DFT results

β-Ga2O3 [C2/m], carbon substitutional on oxygen neighboring a fluorine substitutional on oxygen, charge 0, spin 1/2, on the O site with 3 Ga at a mean 1.91 Å and the O site with 3 Ga at a mean 1.87 Å, about C1 symmetry, nucleus: O with 3 Ga at 1.80 to 1.98 Å, 2.89 Å from the atom with the most spin by PBEsol on HSE06 geometries (remark: this charge is never the stable one) => isotropic ¹⁷O hyperfine constant A_iso -19.5 MHz, A_dip(¹⁷O) (A∥ = A_iso + 2A_dip) -6.19 MHz, ¹⁷O quadrupole coupling constant 6.57 MHz, Voronoi spin population of the atom 0.044 electrons
α-quartz SiO2 [P3221], Al on Si's site next to interstitial Cu, charge +1, spin 1/2, about C1 symmetry, nucleus: O with 2 Si at 1.63 to 1.64 Å, 2.62 Å from the atom with the most spin by PBEsol on HSE06 geometries => isotropic ¹⁷O hyperfine constant A_iso -14.6 MHz, A_dip(¹⁷O) (A∥ = A_iso + 2A_dip) -4.22 MHz, ¹⁷O quadrupole coupling constant -4.62 MHz, Voronoi spin population of the atom 0.025 electrons
α-Al2O3, arsenic substitutional on oxygen, charge 0, spin 1/2, about C2 symmetry, nucleus: O with 4 Al at 1.80 to 2.17 Å, 2.82 Å from the atom with the most spin, mean of 2 alike by DD-PBE0 on HSE06 geometries => isotropic ¹⁷O hyperfine constant A_iso -8.57 MHz, A_dip(¹⁷O) (A∥ = A_iso + 2A_dip) -2.08 MHz, ¹⁷O quadrupole coupling constant 2.30 MHz, Voronoi spin population of the atom 0.011 electrons
monoclinic HfO2, tungsten interstitial defect, charge -1, spin 1/2, about C1 symmetry, nucleus: O with 1 W at 2.11 Å and 3 Hf at 2.11 to 2.17 Å, 2.11 Å from the atom with the most spin by r2SCAN on HSE06 geometries (remark: in a test radical the isotropic part was over 25% off the all-electron value) => isotropic ¹⁷O hyperfine constant A_iso -5.85 MHz, A_dip(¹⁷O) (A∥ = A_iso + 2A_dip) -6.19 MHz
HfSiO4 [I4_1/amd], silicon-on-hafnium antisite, charge -1, spin 1/2, about C1 symmetry, nucleus: O with 2 Si at 1.67 to 1.78 Å and 1 Hf at 2.22 Å, 1.78 Å from the atom with the most spin by DD-PBE0 on HSE06 geometries => isotropic ¹⁷O hyperfine constant A_iso -20.0 MHz, A_dip(¹⁷O) (A∥ = A_iso + 2A_dip) -6.01 MHz, ¹⁷O quadrupole coupling constant 4.39 MHz, Voronoi spin population of the atom 0.032 electrons
InGaZnO4 [P2/m], Os on Ga's site, Ga and Zn ordered in rows, charge +3, spin 1, about Cs symmetry, nucleus: O with 1 Os at 1.89 Å and 3 In at 2.30 to 2.39 Å, 1.89 Å from the atom with the most spin by HSE06 hybrid DFT => isotropic ¹⁷O hyperfine constant A_iso -6.33 MHz, A_dip(¹⁷O) (A∥ = A_iso + 2A_dip) 7.56 MHz, ¹⁷O quadrupole coupling constant -3.91 MHz, EFG asymmetry (Vxx − Vyy)/Vzz 0.08, Voronoi spin population of the atom 0.173 electrons, l = 0 projected spin population in the atom's PAW sphere 0.002 electrons
wurtzite ZnO, cobalt substitutional on zinc, charge +1, spin 2, about Cs symmetry, nucleus: O with 1 Co at 1.89 Å and 3 Zn at 2.02 to 2.03 Å, 1.89 Å from the atom with the most spin, mean of 3 alike by r2SCAN on HSE06 geometries (remark: in a test radical the isotropic part was over 25% off the all-electron value) => isotropic ¹⁷O hyperfine constant A_iso -17.5 MHz, A_dip(¹⁷O) (A∥ = A_iso + 2A_dip) -3.57 MHz
α-quartz GeO2 [P3121], N on O's site, charge +1, spin 1, about C1 symmetry, nucleus: O with 2 Ge at 1.73 to 1.76 Å, 2.65 Å from the atom with the most spin by PBEsol on HSE06 geometries (remark: a lower, rearranged state exists) => isotropic ¹⁷O hyperfine constant A_iso -9.73 MHz, A_dip(¹⁷O) (A∥ = A_iso + 2A_dip) -4.52 MHz, ¹⁷O quadrupole coupling constant -6.99 MHz, Voronoi spin population of the atom 0.060 electrons